First-principles data

r2SCAN run on hexagonal YGaO₃ (P6₃cm) finished: r²SCAN energy gap without spin-orbit interaction = 3.68 eV
r2SCAN run on tetragonal Ca₂MnNi₃Ge₄ (P-4m2) finished: E_form = -0.51 eV atom⁻¹
r2SCAN run on tetragonal TiNb₂Rh (P4mm) finished: mean Bader atomic volume of titanium = 11.0 Å^3, mean Bader atomic volume of niobium = 17.1 Å^3, mean Bader atomic volume of rhodium = 20.6 Å^3
r2SCAN run on monoclinic HfRuZn₁₁ (C2/m) finished: spectral reflectance R(λ) at 450 nm = 54 %, spectral reflectance R(λ) at 550 nm = 55 %, spectral reflectance R(λ) at 633 nm = 58 %, spectral reflectance R(λ) at 650 nm = 58 %